Formula, Space group, Method, Θ_D (elastic) [K], measured
TiRh, No. 51, r2SCAN, 362.7, TiRh (phase not stated): Debye temperature 383 K (calorimetric)